Calculated properties

triclinic Cd2 Mg1 O4 Zn1 (P1, No. 1); HSEsol (remark: doubtful: it includes the strain energy of another functional's geometry); energy relative to the composition-weighted average of CdZnO₂ and CdMgO₂ in their Cm forms -1.371 meV per atom